| Formula | Case | Method | Remark | ICOHP(Br-Mo), mean for added Br bonded to 1 Mo [eV] | Mean Br-Mo bond order (ICOBI) for added Br bonded to 1 Mo |
|---|---|---|---|---|---|
| initially bare α-MoO3(010), after adsorbing 10.8 HBr per nm² | 1.29 nm² cell | r2SCAN+rVV10 | a rebuilt layer, which a real surface needn't reach; from a provisional projection; the slab may be too thin | -4.27 | 0.96 |